Calculated properties

At the PBEsol level, the (11-20) surface of WMoCr (P3m1) (4.3 Å film) shows a γ_surf of 3.21 J m-2. At the N12 level, cubic Fe2AlGe (Pm-3m) shows an electronic DOS in a window of about ±0.4 eV centered on the Fermi energy of 0.953 states/eV per atom. According to r2SCAN, neutral Mo on the Ti site (MoTi) (site 3 of 4) in trigonal Ti2MoC2Si (P3m1) (relative to the pure elements, supercell of 48 atoms) has a defect formation energy of 1.71 eV. According to r2SCAN, monoclinic Nb2Rh2AsP (P2_1/m) has a ΔHf of -0.83 eV/atom. At the PBEsol level, hexagonal BaCdOPo (11-20) (P6_3mc) (d_slab = 8.9 Å) shows an ionization potential of 4.55 eV. At the PBEsol level, hexagonal La3FeAl3Si2 (10-10) (P-62m) (d_slab = 6.1 Å) shows an electronic DOS in a window of about ±0.2 eV centered on the Fermi energy of 1.039 states/eV per atom, a spin polarization around the Fermi energy of -23.68 % and a largest on-site spin moment of 0.938 μB. According to HSE06, hexagonal HfV6Sn6 (10-11) (P6/mmm) (d_slab = 12.4 Å) has an electronic DOS in a window of about ±0.2 eV centered on the Fermi energy of 0.336 states/eV per atom. According to PBEsol, a substitutional C impurity at the N site (CN) (next to 2 Al, 3 In and 1 Sc) in monoclinic ScIn2AlN4 (P2/m) (1-in-16 replacement) has a substitutional energy of 3.36 eV.